Calculations on a vanadium-on-Zr substitution (next to 6 S) in Zr$_3$S$_4$Se$_2$ (space group P$\bar{3}$m1) (16.7% V substitution) with r²SCAN yield a total spin magnetic moment of the cell of 1 μB and a maximum local spin moment of 1.569 μB. With HSE06, we obtain for a neutral missing Nb atom in GaCr$_4$Nb (space group F$\bar{4}$3m) (24-atom supercell) an electronic density of states near the Fermi level (within about 0.4 eV) of 0.529 states/eV per atom. With r2SCAN+rVV10, we obtain for a neutral Mn-on-Fe antisite in MnFeSi2 (space group P4/mmm) (32-atom cell, from the pure elements) (remark: doubtful: it includes the strain energy of another functional's geometry) a defect formation enthalpy ΔH$_f$ of -0.20 eV. Calculations on NpLi$_4$O$_5$ (space group I4/m) with GGA-PBEsol yield a heat of formation of -2.43 eV atom⁻¹. With optB86b-vdW+SOC, we obtain for the (110) surface of MnPdAl2 (space group P4/mmm) (4.0 Å film) a magnetic moment per atom of 0.76 μB per atom. Calculations on Nb$_2$FeO$_6$ (space group C2/m) with GGA-PBEsol yield an electronic density of states near the Fermi level (within about 0.4 eV) of 0.295 states/eV per atom, a spin polarisation in the vicinity of the Fermi level of -99.72 % and a maximum local spin moment of 3.534 μB. As measured, Nb2FeO6 (Pbcn) has an ordered moment of 3.87 μB (for Fe, 4.2 K). Calculations on Se substituting for O in Ba2HfNbO6 (space group I4/mmm) (1 in 18) with r²SCAN (remark: doubtful: two programs disagree under PBEsol) yield a substitution energy E$_{sub}$ of 5.64 eV. With GW (G₀W₀@r2SCAN), we obtain for an isolated sheet of SnPbS$_2$ (space group P2$_1$/c) (3-layer-thick film) a calculated E$_g$ (direct) of 1.898 eV. With HSE06, we obtain for the Al$_3$ZnLa$_3$Si$_2$(10$\bar{1}$0) surface (space group P$\bar{6}$2m) (6.2-Å-thick slab) an E$_{vac}$ − E$_F$ of 2.50 eV. Calculations on the (10-10) surface of SrZnO2 (space group P3121) (6.5 Å film) with HISS yield a CBM depth below vacuum of 1.65 eV. Calculations on the LiRbSe(100) surface (space group P4/nmm) (16.0-Å-thick slab) with GGA-PBEsol yield an ionization energy of 3.98 eV. With PET-OMat-S (machine-learned potential), we obtain for a Cl-on-S substitution (site 1 of 3) in PdTi$_4$S$_8$ (space group C2/m) (substitution level 1/16) a substitution energy E$_{sub}$ of -0.68 eV. With GGA-PBEsol, we obtain for the Cu$_4$Ag$_5$(10$\bar{1}$0) surface (space group P31m) (4.1-Å-thick slab) (remark: doubtful) an electronic density of states near the Fermi level (within about 0.2 eV) of 0.388 states/eV per atom. With MACE-MPA-0 (machine-learned potential), we obtain for MoW$_2$NbTa$_2$ (space group I4mm) a speed of sound (shear waves, polycrystal) of 2.410 km/s and a Debye temperature Θ$_D$ from the average sound velocity of 314.0 K. Calculations on AuBa$_2$N (space group R3m) with r²SCAN yield a calculated E$_{gap}$ of 1.03 eV. With HSE06, we obtain for a Sn-on-Ga substitution (next to 1 As and 3 Sb) in Ga$_2$AsSb (space group Pmn2$_1$) (substitution level 1/16) (remark: doubtful) a substitution energy E$_{sub}$ of 1.57 eV. With r2SCAN+SOC, we obtain for a Ge-on-C substitution (site 2 of 2) in Mo$_2$C (space group P$\bar{3}$1m) (substitution level 1/9) an electronic density of states near the Fermi level (within about 0.4 eV) of 0.636 states/eV per atom. With GGA-PBEsol, we obtain for a C-on-Se substitution in zinc-blende ZnSe (space group F$\bar{4}$3m) (substitution level 1/16) (remark: doubtful: the moment doesn't fit the electron count, so bands are partly filled on this k-mesh) a total spin magnetic moment of the cell of 0.590 μB and a maximum local spin moment of 0.132 μB. With r2SCAN+D3(BJ), we obtain for the SnTi$_3$(100) surface (space group I4/mmm) (6.0-Å-thick slab) an electronic density of states near the Fermi level (within about 0.2 eV) of 1.213 states/eV per atom. With r2SCAN+SOC, we obtain for In$_3$Rh$_2$Sc$_3$ (space group P$\bar{6}$2m) an electronic density of states near the Fermi level (within about 0.4 eV) of 0.583 states/eV per atom. With r2SCAN+D4, we obtain for AgCu7 (space group P2/m) an electronic density of states near the Fermi level (within about 0.4 eV) of 0.278 states/eV per atom. With GGA-PBEsol, we obtain for Sn$_2$Li$_4$S$_5$O (space group Cm) a heat of formation of -1.03 eV atom⁻¹. Calculations on GaAl$_3$PSb$_3$ (space group Pm) with r²SCAN yield an average distance between Ga and its 4 nearest neighbours of 2.568 Å and an average distance between Al and its 4 nearest neighbours of 2.615 Å. With r2SCAN+D3(BJ)+SOC, we obtain for an isolated sheet of Bi$_2$Sb$_2$S$_3$Se$_3$ (space group Pmc2$_1$) (2-layer-thick film) (remark: doubtful) a CBM depth below vacuum of 4.59 eV. Calculations on ZrSHCl (space group R3m) with LDA yield a calculated E$_{gap}$ of 2.01 eV. With HISS, we obtain for a Rb-on-Cs substitution in WCs$_2$ClBr$_5$ (space group I4mm) (substitution level 1/8) (remark: doubtful: it relaxed to a cell whose proportions differ from the given one's by over 8%) an electronic density of states near the Fermi level (within about 0.4 eV) of 0.008 states/eV per atom. With vdW-DF2, we obtain for a neutral missing S atom (site 1 of 2) in In$_3$Se$_2$S$_2$ (space group R3m) (supercell size: 28 atoms, reference: pure elements) (remark: doubtful: it includes the strain energy of another functional's geometry) a defect formation enthalpy ΔH$_f$ of 0.30 eV. With PET-OMat-S (machine-learned potential), we obtain for Ni$_3$MnMg$_2$ (space group P6$_3$/mmc) a heat of formation of -0.20 eV atom⁻¹. Calculations on a neutral missing Sc atom (site 4 of 4) in AlSc$_7$N$_8$ (space group Pmmm) (supercell size: 32 atoms, reference: pure elements) with OFR2 (remark: doubtful: it includes the strain energy of another functional's geometry) yield a defect formation enthalpy ΔH$_f$ of 9.28 eV. With HSEsol, we obtain for Al$_5$RhCa (space group P4/mmm) an electronic density of states near the Fermi level (within about 0.4 eV) of 0.296 states/eV per atom. Calculations on a Sr-on-Ba substitution in ZnCaBa (space group P4/mmm) (12.5% Sr substitution) with r²SCAN yield an a-axis lattice constant of 3.904 Å, a c-axis lattice parameter of 14.23 Å, an average distance from the dopant site to its 4 nearest neighbors of 3.320 Å and a volume change per atom of -1.446 %. With BEEF-vdW, we obtain for a neutral missing Ga atom (4-fold site) in Ga$_3$In$_5$Ba$_2$ (space group P$\bar{4}$m2) (30-atom supercell) an electronic density of states near the Fermi level (within about 0.4 eV) of 0.323 states/eV per atom.